With HSEsol, we obtain for Mg2ZnCdS3Se (space group P4/mmm) (remark: doubtful: it includes the strain energy of another functional's geometry) a formation energy referenced to the P4/mmm phases of Mg2Cd2S3Se and Mg2Zn2S3Se of 24.07 meV atom⁻¹.